* ScGaN2 (P3m1), neutral Ga-on-Sc antisite, 36-atom cell, from the pure elements: PBEsol defect formation energy 2.25 eV
* Pb₂CGe (P6₃mc, No. 186): PBEsol (remark: doubtful: it includes the strain energy of another functional's geometry) energy of formation 1.05 eV/atom
* ordered HfSe₀.₇₅S₁.₂₅ (Cm, No. 8), isolated sheet, 1 layer: HSE06@PBE calculated smallest direct gap 1.697 eV
* Y2InGa3N6 (P31m): PBEsol energy of mixing from InGaN2 and YGaN2 in the P3m1 structure 0.926 meV/atom